Calculated properties

When the O–Si complex (Oᵢ–Si(Hf)) in hafnium(IV) oxide (Pca2₁) (charge +1, spin 1/2, about C1 symmetry, nucleus: Hf with 7 O at 2.02 to 2.26 Å, 3.11 Å from the atom with the most spin) is calculated with PBEsol on HSE06 geometries (remark: the electron may be partly the host's own; the isotropic part lacks core polarization), the isotropic ¹⁷⁷Hf hyperfine coupling a is 14.8 MHz and the axial ¹⁷⁷Hf hyperfine coupling b (A∥ = a + 2b) is 4.73 MHz. When La,V-codoped polar orthorhombic HfO₂ (Pca2₁) with 3.12% La and 3.12% V on the cation sites (cell relaxed to zero stress, single Hf₃₀LaVO₆₄ SQS, lowest-energy polarization inversion path found with no imposed uniformity, 32 f.u.) is calculated with HSE06 on r2SCAN+rVV10 geometries (remark: not checked against measurements), the switching barrier is 33.9 meV per formula unit. We ran r2SCAN + T-matrix and Boltzmann transport on a S atom occupying a C lattice site (S(C)) in 3C-carborundum (F4̄3m) (q = +1, S = 1/2, n_def = 1 × 10²⁰ cm⁻³, T = 300 K, RTA solution, no scattering by free electrons or holes) (remark: this method missed its lab check on dopants that give free carriers; the defect's scattering is probably a little low; leaves out scattering by the defect's spin or reorientation; may not be converged in the phonon mesh; sensitive to a small gap between the defect's levels) and found that its phonon frequency (below which 50% of the heat is carried) is 3.4 THz and its phonon mean free path (below which 50% of the heat is carried) is 1200 nm. We ran r2SCAN ΔSCF on r2SCAN+rVV10 geometries on a C atom (in C3H9O4Si; bonded to 2 H, O and C) of the adsorbed product of the step O-SiHMe(OEt)* + O3 → O-SiH(OEt)(OOOMe)* (earlier: SiHMe(OEt)2 binds at O-H and loses OEt as EtOH) on (101) face of alpha-cristobalite SiO₂ carrying 4.9 hydroxyls per square nanometre as single silanols (adsorbate coverage of 0.61 per nm²) (remark: not checked against measurements; the product may have lower forms) and found that its core-level C 1s binding-energy shift (relative to C bonded to 2 H, O and C in gaseous SiHMe(OEt)2) is 0.16 eV, its initial-state part of the C 1s shift (relative to C bonded to 2 H, O and C in gaseous SiHMe(OEt)2) is 0.72 eV and its final-state (screening) part of the C 1s shift (relative to C bonded to 2 H, O and C in gaseous SiHMe(OEt)2) is -0.56 eV. When cubic ZnS (F-43m) with Ga on 1.56% of the Zn sites (4.0×10²⁰ cm⁻³) (periodic array of neutral dopants, at the undoped r2SCAN lattice, no spin-orbit coupling) is calculated with r²SCAN (remark: not checked against measurements), the theoretical mean energy of the majority-spin impurity band in the gap (above the valence band edge) is 2.56 eV, the theoretical bottom of the majority-spin impurity band in the gap (above the valence band edge) is 2.33 eV, the theoretical top of the majority-spin impurity band in the gap (above the valence band edge) is 2.60 eV, the filling of the majority-spin impurity band in the gap is 97 %, the share on Ga of the majority-spin impurity band in the gap is 38 % and the share on Ga's neighbors of the majority-spin impurity band in the gap is 44 %. We ran r²SCAN on a Co atom occupying a Ti lattice site (Co(Ti)) in antiferrodistortive strontium titanium trioxide (total magnetization (μB): 2 for q = +1, 1 for q = 0) (remark: the same atoms are lower as another defect; the spin is unsure; depends on the cell's size; may include a distortion of the host itself; such energies were too low in their lab check) and found that its vertical emission energy if radiative (electron capture at charge +1) is 1.26 eV and its vertical photoionization energy (hole release from charge +1) is 1.04 eV. When interstitial H (charge -1; 7.4 Å into the Si from the Si/SiO2 interface at the channel's lower face; nearest its centre are H at 0.0 Å, Si at 1.7 Å and Si at 2.4 Å) in a stack of Hf0.5Zr0.5O2/SiO2 on Si(001) is calculated with PBEsol on HSE06 geometries (remark: atoms' shifts narrowly missed their lab check; one small model of the interface), the initial-state Si 2p binding-energy shift caused by the defect (one atom 1.7 Å from the defect's centre) is -0.40 eV, the initial-state Si 2p binding-energy shift caused by the defect (one atom 2.4 Å from the defect's centre) is -0.31 eV, the initial-state Si 2p binding-energy shift caused by the defect (mean over 2 atoms 2.5 Å from the defect's centre) is -0.28 eV, the initial-state Si 2p binding-energy shift caused by the defect (one atom 2.6 Å from the defect's centre) is -0.40 eV, the initial-state Si 2p binding-energy shift caused by the defect (mean over 2 atoms 2.7 Å from the defect's centre) is -0.34 eV and the initial-state Si 2p binding-energy shift caused by the defect (one atom 2.8 Å from the defect's centre) is -0.22 eV. We ran r2SCAN+rVV10 + harmonic transition-state theory on rescaled r2SCAN geometries and vibrations on Oᵢ diffusion in zirconium boride (P6/mmm) (easiest diffusion direction, lying in (001)) (remark: not checked against measurements) and found that its log10 of the diffusivity in m²/s (100 °C) is -21.0, its log10 of the diffusivity in m²/s (400 °C) is -14.8, its log10 of the diffusivity in m²/s (800 °C) is -11.8, its activation energy of diffusion (Arrhenius slope at 400 °C) is 1.03 eV and its log10 of the diffusion prefactor D0 in m²/s (400 °C) is -7.0. We ran LAK on r2SCAN geometries on an O atom (bonded to 2 In and 1 Zn; 2.90 Å from the defect) at an O vacancy with one H 2.5 Å away (charge -1; as H on metal; the missing O was bonded to 2 In, 1 Ga and 1 Zn; the metals nearest to the vacant site are In at 1.8 Å, In at 1.9 Å, In at 2.7 Å, In at 3.3 Å and Ga at 3.6 Å) in a-In–Ga–Zn–O with cation ratio In:Ga:Zn = 5:1:3 (remark: such values missed their lab check; a learned potential made the glass; it may ionize in a larger cell; metals trap two of the electrons, and in HSE06 such forms are almost never as stable as charge +1) and found that its quadrupole coupling C_Q of ¹⁷O is 2.97 MHz. When oxygen interstitial near the heterointerface of an amorphous HfO₂ film on amorphous SiO₂ (depth of 6.0 Å in amorphous HfO₂ from interface 1, 2 O neighbor(s) in charge state +2, 3 Hf neighbor(s) in charge state -2) is calculated with HISS (remark: one site in one model; shallow levels aren't counted; includes a wider rearrangement of the stack; the defect moves or rebonds away from this site; its depth differs with its charge), the stable charge with the Fermi level at the VBM of amorphous HfO2 is 2 e and the stable charge with the Fermi level at the CBM of amorphous HfO2 is -2 e. We ran a mean-field microkinetic model on rev-vdW-DF2 (worse than guessing on published processes) on thermal ALD of ZrSi2 on Si-terminated ZrSi2(021) (axes c < a < b) from Zr(N(CH3)2)4, then SiH4, then H2 (doses: 10 Pa for 2 s then 100 Pa for 10 s then 100 Pa for 10 s, with 5 s purges) (remark: this model missed its lab check; growth from the precursor alone may be false; the model has no sink for the precursor's carbon, so any that stays limits growth; no growth of ZrSi2, with solid Si3N4 favoured; that may be false, as this functional puts deposition too far uphill) and found that its net Si growth per cycle (100 °C) is 0.00 atoms/nm² and its net Zr growth per cycle (100 °C) is 0.00 atoms/nm². We ran ωB97M-V//ωB97X-D3(BJ) on the protolytic cleavage of a ligand from AlH(CH₃)₂ by CH₃CH(CH₃)OH yielding Al(CH₃CH(CH₃)O)(CH₃)₂ and H₂ in the gas phase and found that its Eckart tunneling factor at the highest transition state (100 °C) is 1, its Eckart tunneling factor at the highest transition state (200 °C) is 1, its Eckart tunneling factor at the highest transition state (300 °C) is 1 and its Eckart tunneling factor at the highest transition state (400 °C) is 1.